An O atom (bonded to 2 Ga and 1 Zn; 3.11 Å from the defect) at an O vacancy holding one H (charge +1; as H on metal; the missing O was bonded to 2 Ga and 1 Zn; nearest metals Ga at 2.1 Å, Zn at 2.4 Å, Ga at 2.5 Å, Ga at 2.6 Å and Zn at 3.2 Å) in amorphous Ga-Zn oxide (Ga:Zn = 2:1) was studied in r2SCAN (remark: not checked against measurements; a learned potential made the glass; without the cell's charged background, about 0.2 eV higher per unit of positive charge; with the core hole its sign may differ), where its initial-state contribution to the O 1s binding energy shift from the average over O atoms in the defect-free film equals 0.42 eV and its O 1s BE shift (initial state only, same atom, defective minus pristine) equals 0.34 eV.

An O atom (bonded to 3 In and 1 Ga; 3.98 Å from the defect) at interstitial H (charge -1; as H on metal; nearest metals Ga at 1.6 Å, In at 2.1 Å, Ga at 3.0 Å, Ga at 3.0 Å and Ga at 3.3 Å) in a-In-Ga-O (cation ratio In:Ga = 1:5) was studied in r2SCAN (remark: not checked against measurements; a learned potential made the glass; usually not the lowest form at this charge; without the cell's charged background, about 0.2 eV higher per unit of positive charge; with the core hole its sign may differ), where its initial-state contribution to the O 1s binding energy shift from the average over O atoms in the defect-free film equals -0.29 eV and its O 1s BE shift (initial state only, same atom, defective minus pristine) equals -0.06 eV.

Within r2SCAN, an O atom (bonded to 3 In and 1 Ga; to 2 In and 1 Ga without the defect; 3.46 Å from the defect) at an O vacancy (charge +2; the missing O was bonded to 4 In; nearest metals In at 2.3 Å, In at 2.4 Å, In at 2.5 Å, In at 2.8 Å and In at 3.0 Å) in amorphous In-Ga oxide (In:Ga = 2:1) (remark: not checked against measurements; a learned potential made the glass; without the cell's charged background, about 0.2 eV higher per unit of positive charge; with the core hole its sign may differ) is found to have an initial-state contribution to the O 1s binding energy shift from the average over O atoms in the defect-free film of 0.83 eV and an O 1s BE shift (initial state only, same atom, defective minus pristine) of 0.41 eV.

An O atom (bonded to 1 In and 2 Ga; 3.62 Å from the defect) at interstitial H (charge -1; as H on metal; nearest metals Ga at 1.8 Å, In at 2.0 Å, In at 2.1 Å, Ga at 3.0 Å and Ga at 3.6 Å) in amorphous In-Ga oxide (In:Ga = 1:2) was studied in r2SCAN (remark: not checked against measurements; a learned potential made the glass; usually not the lowest form at this charge; without the cell's charged background, about 0.2 eV higher per unit of positive charge; with the core hole its sign may differ), where its initial-state contribution to the O 1s binding energy shift from the average over O atoms in the defect-free film equals 0.50 eV and its O 1s BE shift (initial state only, same atom, defective minus pristine) equals 0.06 eV.

An O atom (bonded to 2 In and 2 Zn; 3.48 Å from the defect) at an O vacancy (charge +2; the missing O was bonded to 2 In and 2 Zn; nearest metals In at 2.4 Å, In at 2.5 Å, Zn at 2.5 Å, Zn at 2.9 Å and Zn at 2.9 Å) in a-In-Zn-O (cation ratio In:Zn = 1:3) was studied in r2SCAN (remark: not checked against measurements; a learned potential made the glass; without the cell's charged background, about 0.2 eV higher per unit of positive charge; with the core hole its sign may differ), where its initial-state contribution to the O 1s binding energy shift from the average over O atoms in the defect-free film equals 0.12 eV and its O 1s BE shift (initial state only, same atom, defective minus pristine) equals -0.32 eV.

An O atom (bonded to 2 In and 2 Zn; 3.16 Å from the defect) at interstitial H (charge -1; as H on metal; nearest metals Zn at 1.6 Å, Zn at 1.7 Å, In at 2.9 Å, In at 3.3 Å and Zn at 3.6 Å) in a-In-Zn-O (cation ratio In:Zn = 2:1) was studied in r2SCAN (remark: not checked against measurements; a learned potential made the glass; usually not the lowest form at this charge; includes a lasting rearrangement of the glass; without the cell's charged background, about 0.2 eV higher per unit of positive charge; with the core hole its sign may differ), where its initial-state contribution to the O 1s binding energy shift from the average over O atoms in the defect-free film equals 0.34 eV and its O 1s BE shift (initial state only, same atom, defective minus pristine) equals 0.49 eV.

Within r2SCAN, an O atom (bonded to 2 In and 2 Zn; 3.08 Å from the defect) at interstitial H (charge -1; as a hydroxyl; nearest metals Zn at 2.3 Å, In at 2.6 Å, In at 2.6 Å, Zn at 2.9 Å and In at 3.0 Å) in amorphous mixed oxide of indium, gallium and zinc in the atomic proportions 4:1:1 (remark: not checked against measurements; a learned potential made the glass; it may ionize in a larger cell; metals trap two of the electrons, and in HSE06 such forms are almost never as stable as charge +1; without the cell's charged background, about 0.2 eV higher per unit of positive charge; with the core hole its sign may differ) is found to have an initial-state contribution to the O 1s binding energy shift from the average over O atoms in the defect-free film of 0.36 eV and an O 1s BE shift (initial state only, same atom, defective minus pristine) of 0.09 eV.

An O atom (bonded to 3 Ga; 2.48 Å from the defect) at an O vacancy (charge 0; the missing O was bonded to 2 In and 1 Ga; nearest metals Ga at 1.5 Å, In at 2.4 Å, In at 2.5 Å, Zn at 2.9 Å and Ga at 2.9 Å) in amorphous mixed oxide of indium, gallium and zinc in the atomic proportions 2:3:1 was studied in r2SCAN (remark: not checked against measurements; a learned potential made the glass; with the core hole its sign may differ), where its initial-state contribution to the O 1s binding energy shift from the average over O atoms in the defect-free film equals 0.67 eV and its O 1s BE shift (initial state only, same atom, defective minus pristine) equals 0.12 eV.

Within r2SCAN, an O atom (bonded to 2 In and 1 Ga; 3.82 Å from the defect) at interstitial H (charge -1; as a hydroxyl; nearest metals In at 2.7 Å, In at 2.9 Å, Ga at 3.1 Å, Ga at 3.2 Å and In at 3.2 Å) in amorphous mixed oxide of indium, gallium and zinc in the atomic proportions 1:2:1 (remark: not checked against measurements; a learned potential made the glass; metals trap two of the electrons, and in HSE06 such forms are almost never as stable as charge +1; includes a lasting rearrangement of the glass; without the cell's charged background, about 0.2 eV higher per unit of positive charge; with the core hole its sign may differ) is found to have an initial-state contribution to the O 1s binding energy shift from the average over O atoms in the defect-free film of 0.18 eV and an O 1s BE shift (initial state only, same atom, defective minus pristine) of -0.29 eV.

An O atom (bonded to 2 Ga and 1 Zn; to 3 Ga and 1 Zn without the defect; 3.49 Å from the defect) at an O vacancy holding two H (charge +2; as one H on metal and a hydroxyl; the missing O was bonded to 3 Ga; nearest metals Ga at 1.9 Å, Ga at 2.0 Å, Ga at 2.1 Å, Zn at 3.0 Å and Ga at 3.1 Å) in a-Ga-Zn-O (cation ratio Ga:Zn = 5:1) was studied in r2SCAN (remark: not checked against measurements; a learned potential made the glass; without the cell's charged background, about 0.2 eV higher per unit of positive charge; with the core hole its sign may differ), where its initial-state contribution to the O 1s binding energy shift from the average over O atoms in the defect-free film equals -0.22 eV and its O 1s BE shift (initial state only, same atom, defective minus pristine) equals -0.28 eV.

Within r2SCAN, an O atom (bonded to 4 In; 3.14 Å from the defect) at an O vacancy holding two H (charge +2; as one H on metal and a hydroxyl; the missing O was bonded to 1 In and 2 Zn; nearest metals Zn at 1.9 Å, Zn at 2.0 Å, In at 2.1 Å, In at 3.3 Å and Ga at 3.4 Å) in amorphous mixed oxide of indium, gallium and zinc in the atomic proportions 3:1:2 (remark: not checked against measurements; a learned potential made the glass; without the cell's charged background, about 0.2 eV higher per unit of positive charge; with the core hole its sign may differ) is found to have an initial-state contribution to the O 1s binding energy shift from the average over O atoms in the defect-free film of 0.06 eV and an O 1s BE shift (initial state only, same atom, defective minus pristine) of 0.09 eV.

Within r2SCAN, an O atom (bonded to 3 In and 1 Ga; 2.56 Å from the defect) at interstitial H (charge +1; as a hydroxyl; nearest metals In at 2.5 Å, In at 2.5 Å, Ga at 2.5 Å, Ga at 2.5 Å and In at 2.9 Å) in amorphous mixed oxide of indium, gallium and zinc in the atomic proportions 2:1:1 (remark: not checked against measurements; a learned potential made the glass; without the cell's charged background, about 0.2 eV higher per unit of positive charge; with the core hole its sign may differ) is found to have an initial-state contribution to the O 1s binding energy shift from the average over O atoms in the defect-free film of 0.19 eV and an O 1s BE shift (initial state only, same atom, defective minus pristine) of 0.06 eV.

An O atom (bonded to 1 Ga and 3 Zn; 2.60 Å from the defect) at an O vacancy holding one H (charge -1; as H on metal; the missing O was bonded to 4 Zn; nearest metals Zn at 1.8 Å, Zn at 1.8 Å, Zn at 2.0 Å, Zn at 2.2 Å and Ga at 3.1 Å) in a-Ga-Zn-O (cation ratio Ga:Zn = 1:2) was studied in r2SCAN (remark: not checked against measurements; a learned potential made the glass; it may ionize in a larger cell; metals trap two of the electrons, and in HSE06 such forms are almost never as stable as charge +1; without the cell's charged background, about 0.2 eV higher per unit of positive charge; with the core hole its sign may differ), where its initial-state contribution to the O 1s binding energy shift from the average over O atoms in the defect-free film equals 0.16 eV and its O 1s BE shift (initial state only, same atom, defective minus pristine) equals -0.33 eV.

An O atom (bonded to 3 In and 1 Ga; 3.40 Å from the defect) at interstitial H (charge +1; as a hydroxyl; nearest metals In at 2.5 Å, In at 2.7 Å, In at 2.9 Å, In at 3.2 Å and In at 3.3 Å) in a-In-Ga-O (cation ratio In:Ga = 3:1) was studied in r2SCAN (remark: not checked against measurements; a learned potential made the glass; without the cell's charged background, about 0.2 eV higher per unit of positive charge; with the core hole its sign may differ), where its initial-state contribution to the O 1s binding energy shift from the average over O atoms in the defect-free film equals 0.68 eV and its O 1s BE shift (initial state only, same atom, defective minus pristine) equals 0.08 eV.

Within r2SCAN, an O atom (bonded to 3 Ga; 3.14 Å from the defect) at interstitial H (charge -1; as a hydroxyl; nearest metals Ga at 2.4 Å, Ga at 2.5 Å, Ga at 2.7 Å, Ga at 2.7 Å and Ga at 2.8 Å) in Ga<sub>2</sub>O<sub>3</sub> with an amorphous structure (remark: not checked against measurements; a learned potential made the glass; metals trap two of the electrons; without the cell's charged background, about 0.2 eV higher per unit of positive charge; with the core hole its sign may differ) is found to have an initial-state contribution to the O 1s binding energy shift from the average over O atoms in the defect-free film of -0.07 eV and an O 1s BE shift (initial state only, same atom, defective minus pristine) of -0.23 eV.

Within r2SCAN, an O atom (bonded to 1 In, 1 Ga and 1 Zn; 3.60 Å from the defect) at an O vacancy with one H 3.2 Å away (charge -1; as H on metal; the missing O was bonded to 1 In, 1 Ga and 2 Zn; the metals nearest to the vacant site are Ga at 1.5 Å, In at 1.9 Å, Zn at 2.2 Å, In at 3.0 Å and In at 3.6 Å) in amorphous mixed oxide of indium, gallium and zinc in the atomic proportions 2:1:2 (remark: not checked against measurements; a learned potential made the glass; metals trap two of the electrons, and in HSE06 such forms are almost never as stable as charge +1; without the cell's charged background, about 0.2 eV higher per unit of positive charge; with the core hole its sign may differ) is found to have an initial-state contribution to the O 1s binding energy shift from the average over O atoms in the defect-free film of -0.10 eV and an O 1s BE shift (initial state only, same atom, defective minus pristine) of -0.07 eV.